First-principles data

crystal  symmetry  system  measured  functional  result
Sc3Ni2IrAl3  P-62m  -  -  DFT-r2SCAN  average Bader charge of Sc 1.55 e; average Bader charge of Ni -2.26 e; average Bader charge of Ir -4.10 e; average Bader charge of Al 1.32 e
Y2Pd3ZnAl4  P-4m2  -  -  DFT-r2SCAN  C_abs/V of a small sphere in water (400–700 nm) 32 μm²/μm³; C_abs/V of a small sphere in water (700–1350 nm) 3.9 μm²/μm³
VNi6Pt5  Immm  -  -  r2SCAN + SOC  magnetocrystalline anisotropy constant 2.15 MJ/m³; magnetic anisotropy energy (MAE) 0.29 meV per magnetic atom; anisotropy field B_a 21 T; magnetic hardness parameter √(K/(μ₀M_s²)) 6.27; BH_max limit 14 kJ/m³; spin part of the magnetisation 0.26 T
La2Ga2Si  Cmcm  -  -  DFT-r2SCAN  average Bader volume of La 24.7 Å3; average Bader volume of Ga 22.7 Å3; average Bader volume of Si 28.4 Å3
Sr5Ga2Ge  I4/mcm  -  -  DFT-r2SCAN  number of electrons in occupied 4s states per Ga atom 1.5; band center ε_4s − E_F of occupied Ga states -5.81 eV; number of electrons in occupied 4p states per Ga atom 3.1; band center ε_4p − E_F of occupied Ga states -1.19 eV; number of electrons in occupied 4s states per Ge atom 1.8; band center ε_4s − E_F of occupied Ge states -7.49 eV
La3Ni2Zn9  Immm  -  -  DFT-r2SCAN  V_zz(Ni) 3.25 ×10²¹ V/m²; η_Q(Ni) 0.97; magnitude of C_Q(Ni) 12.7 MHz; maximum nickel nuclear quadrupole resonance (NQR) frequency 7.31 MHz
La3YTe6  Pnnm  -  -  r2SCAN+rVV10 shifted to the HSE06 gap  n(0) 3.13; electronic dielectric constant 9.78; refractive index at 589 nm 3.73; static electronic birefringence 0.109; birefringence at a wavelength of 589 nm 0.246; lowest photon energy with direct absorption coefficient α_dir ≥ 1 μm⁻¹ 1.09 eV
AgIrTeO6  P-31c  -  -  DFT-HSE06  largest magnitude of the magnetisation integrated over one Ir-centred atomic sphere 0.82 Bohr magnetons; largest magnitude of the magnetisation integrated over one O-centred atomic sphere 0.10 Bohr magnetons
K2SrCu(NO2)6  Fmmm  -  -  r2SCAN + SOC  Cu orbital moment for magnetization along the a axis 0.018 Bohr magnetons; m_orb(Cu) for M ∥ b 0.023 Bohr magnetons
PuS  R-3m  -  PuS (Fm-3m): bulk modulus 119 GPa; PuS (NaCl type, Fm-3m): density 10.6 g/cm³ (from X-ray cell)  DFT-r2SCAN  shear modulus G 55.7 GPa; Young's modulus 135 GPa; ν 0.21; crystal density 10.3 g/cc; K 75.9 GPa; universal anisotropy index A^U 2.4
Na6I5Br  C2/m  -  -  r2SCAN+rVV10  V_zz(Br) 0.105 ×10²¹ V/m²; η_Q(Br) 0.01; magnitude of C_Q(Br) 0.786 MHz; maximum bromine nuclear quadrupole resonance (NQR) frequency 0.393 MHz
Pa4NpO10  R-3m  -  -  DFT-r2SCAN  calculated bandgap 0.0 eV
ScMgAgAl  F-43m  -  -  DFT-r2SCAN  bulk modulus 76 GPa
stillwellite-type LaGeBO5  P31  -  -  r2SCAN + SOC  SOC-induced valence-band spin splitting 2 meV; spin splitting of the conduction band 0.00 meV
ordered Mg0.5Zn0.5S  Cm  -  -  DFT-r2SCAN  number of electrons in occupied 3d states per Zn atom 10; normalized first moment of the occupied Zn 3d projected density of states about the VBM -5.64 eV; number of electrons in occupied 3p states per S atom 5.4; normalized first moment of the occupied S 3p projected density of states about the VBM -1.87 eV
RbK2In3Br6  C2/m  -  -  r2SCAN+rVV10  number of electrons in occupied 5p states per In atom 0.8; number of electrons in occupied 4p states per Br atom 5.6; normalized first moment of the occupied Br 4p projected density of states about the VBM -2.07 eV
Ag2MnS3  Cc  -  -  DFT-r2SCAN  plasma frequency 2.07 eV; square root of the mean-square Fermi velocity 3.00 ×10⁵ m/s; product of resistivity and mean free path 37.5 ×10⁻¹⁶ Ω m²; minimum plasma energy ħω_p 1.86 eV; plasma frequency along the direction where it is highest 2.26 eV; best-axis ρλ 32.5 ×10⁻¹⁶ Ω m²
Ce3NiGe2  Pnma  -  -  DFT-r2SCAN  μ_Ni -0.17 Bohr magnetons
BaLa2ZnO5  I4/mcm  -  -  r2SCAN shifted to the HSE06 gap  n(0) 2.03; electronic dielectric constant 4.14; refractive index at 589 nm 2.07; static electronic birefringence 0.018; birefringence at a wavelength of 589 nm 0.020; Abbe value 37
YbCoH4  Cmcm  -  -  DFT-r2SCAN  E_form -0.5 eV per atom
Y5Ga2B8  P4/mbm  -  -  DFT-r2SCAN  imaginary part of the interband dielectric function at 0.5 eV 54; imaginary part of the interband dielectric function at 0.75 eV 35; imaginary part of the interband dielectric function at 1 eV 25; imaginary part of the interband dielectric function at 1.25 eV 21; imaginary part of the interband dielectric function at 1.5 eV 17; imaginary part of the interband dielectric function at 2 eV 17
Na4HfTe4  I-42m  -  -  r2SCAN+rVV10  cell volume per atom 38 Å³/atom
MnNi4Ir  Cmmm  Ir-193 Mossbauer data  -  DFT-r2SCAN  iridium isomer shift referenced to metallic iridium 0.79 mm/s
cubic ZnZrF6  -  -  -  DFT-r2SCAN  V_zz(Zn) 0.00 ×10²¹ V/m²; V_zz(Zr) 0.00 ×10²¹ V/m²; V_zz(F) 7.62 ×10²¹ V/m²; η_Q(F) 0.00